Computed values

| compound | space group | system | theory | result |
|---|---|---|---|---|
| Li2VO3 | Cmcm | element: O | r²SCAN+U | formation energy of a surface O vacancy 5.48 eV |
| ZnTi2V2N3 | P63/mmc | - | r2SCAN | magnetic moment per atom 0.0 μB/atom |